AlInO3 (space group No. 155) was studied in RPBE+D3, where its calculated band gap equals 2.7 eV. the AlLiS2(11-20) surface (space group No. 156) (5.6 Å thick film) was studied in PBEsol, where its calculated smallest direct gap equals 2.906 eV. Within PBE, the MnCrTe2(110) surface (space group No. 123) (11.5 Å thick film) is found to have a density of states within about 0.2 eV of the Fermi level of 0.518 states/eV per atom, a spin polarisation near the Fermi level of 31.13 % and a largest spin moment on one atom of 4.109 μB. Within PBE, the L12 MnPt3(111) surface (space group No. 221) (6.8 Å thick film) is found to have a mean distance to the nearest neighbour of 2.752 Å, a distance between the film's outermost nuclei of 4.624 Å and a shortest distance between two atoms of 2.731 Å. W5Ge4Si6 (space group No. 1) was studied in PBEsol, where its lattice constant a equals 3.246 Å, its lattice constant b equals 6.495 Å and its lattice constant c equals 10.27 Å. the rock salt SnSe(110) surface (6.3 Å thick film) was studied in SCAN, where its work function equals 4.2 eV. In the lab, SnSe (Pnma) shows a work function of 3.9 eV. Ti3Co3Si2Ge (space group P-6) was studied in PBEsol, where its density equals 6.459 g/cm³, its mean distance to the nearest neighbour equals 2.398 Å, its lattice constant a equals 6.025 Å, its lattice constant c equals 3.674 Å, its mean distance from Ge to its 9 nearest neighbours equals 2.515 Å and its mean distance from Si to its 9 nearest neighbours equals 2.444 Å. the Li3As(11-20) surface (space group No. 191) (11.3 Å thick film) was studied in PBE+D3(BJ), where its electron affinity equals 3.0 eV.